With r2SCAN, we obtain for Cd4Zn3Se7 (R3m) an orientationally averaged effective hole mass (harmonic average) of 0.312 mₑ. With PBEsol, we obtain for NbLaS4 (I41/a) an orientationally averaged effective hole mass (harmonic average) of 1.003 mₑ. With PBEsol, we obtain for BeCa3N2O (P4/mmm) an orientationally averaged effective hole mass (harmonic average) of 0.699 mₑ, a G_VRH of 49.96 GPa, a VRH Young's modulus of 128.2 GPa, an elastic modulus C11 of 190.0 GPa and an elastic modulus C12 of 44.70 GPa. With HISS, we obtain for SrGeCl6 (Fm-3m) (remark: doubtful) an orientationally averaged effective hole mass (harmonic average) of 2.117 mₑ. Calculations on Cd2MgF6 (P-31m) with LDA yield an orientationally averaged effective hole mass (harmonic average) of 1.792 mₑ. Calculations on ZrAu2Cl6 (P-3m1) with r2SCAN yield an orientationally averaged effective hole mass (harmonic average) of 0.830 mₑ and a highest Gamma-point phonon wavenumber of the calculated cell of 349.9 cm^-1. With PBEsol, we obtain for AgLaCs2I6 (P-3m1) an orientationally averaged effective hole mass (harmonic average) of 1.052 mₑ, an elastic modulus C11 of 22.03 GPa, an elastic modulus C12 of 9.02 GPa, an elastic modulus C13 of 6.22 GPa and an elastic modulus C33 of 24.51 GPa. With r2SCAN, we obtain for PtFrH (Cmcm) (remark: doubtful) an orientationally averaged effective hole mass (harmonic average) of 0.718 mₑ. Calculations on AuBiTe2 (R-3m) with OFR2 (remark: doubtful) yield an orientationally averaged effective hole mass (harmonic average) of 0.600 mₑ. With LDA, we obtain for ordered CuAlS0.5Se1.5 (C2) an orientationally averaged effective hole mass (harmonic average) of 0.415 mₑ. With TASK, we obtain for Mg6HgO7 (R-3m) an orientationally averaged effective hole mass (harmonic average) of 1.667 mₑ. With AK13, we obtain for Hf2ZrPbO8 (I-4) (remark: doubtful) an orientationally averaged effective hole mass (harmonic average) of 3.509 mₑ. With PBEsol, we obtain for BiLi2RbBr3Cl3 (P1) (remark: doubtful) an orientationally averaged effective hole mass (harmonic average) of 2.537 mₑ. Calculations on ordered In0.8Al0.2P (Imm2) with PBEsol yield an orientationally averaged effective hole mass (harmonic average) of 0.185 mₑ, a G_VRH of 34.56 GPa, a VRH Young's modulus of 89.10 GPa, a highest Gamma-point phonon wavenumber of the calculated cell of 412.9 cm^-1, a VRH Poisson's ratio of 0.289 and an empirically estimated Vickers hardness of 5.219 GPa. Calculations on BiLaRb2Te4 (P2/m) with r2SCAN yield an orientationally averaged effective hole mass (harmonic average) of 0.627 mₑ. Calculations on CaYLiS3 (C2/m) with r2SCAN (remark: doubtful) yield an orientationally averaged effective hole mass (harmonic average) of 0.715 mₑ. Calculations on CoSrO6Br (P312) with LDA+U yield an orientationally averaged effective hole mass (harmonic average) of 2.898 mₑ, a G_VRH of 60.00 GPa, a VRH Young's modulus of 155.7 GPa, an elastic modulus C11 of 262.4 GPa and an elastic modulus C12 of 115.0 GPa. Calculations on V2ScLuO8 (I-4) with r2SCAN (remark: doubtful) yield an orientationally averaged effective hole mass (harmonic average) of 1.982 mₑ. With PBEsol, we obtain for ordered Ga0.8Al0.2P (Imm2) an orientationally averaged effective hole mass (harmonic average) of 0.234 mₑ, a G_VRH of 51.37 GPa, a VRH Young's modulus of 128.4 GPa, a VRH Poisson's ratio of 0.249, an empirically estimated Vickers hardness of 7.757 GPa and an isotropic aggregate VP of 6.372 km/s. Calculations on Ag2SbAlSe4 (I-4) with BEEF-vdW yield an orientationally averaged effective hole mass (harmonic average) of 0.629 mₑ. With PBEsol, we obtain for CdNaKSiS2Se2 (P1) an orientationally averaged effective hole mass (harmonic average) of 0.881 mₑ. Calculations on InYOSe2 (P4/nmm) with PBEsol (remark: doubtful) yield an orientationally averaged effective hole mass (harmonic average) of 0.444 mₑ. With PBEsol, we obtain for Ag2CdZrS4 (I-42m) an orientationally averaged effective hole mass (harmonic average) of 1.463 mₑ, a G_VRH of 9.48 GPa, a VRH Young's modulus of 27.08 GPa, an elastic modulus C11 of 75.00 GPa and an elastic modulus C12 of 63.79 GPa. With r2SCAN, we obtain for VTlK2Se4 (I-42m) an orientationally averaged effective hole mass (harmonic average) of 0.999 mₑ.